Compound & Space group & Case & Functional & Remark & Defect formation energy [eV] \\
\hline
monoclinic In$_{4}$GaP$_{2}$Sb$_{3}$ & Cm, No. 8 & neutral vacant P site (next to 4 In), relative to the pure elements, supercell of 30 atoms & PBE & doubtful & 2.09 \\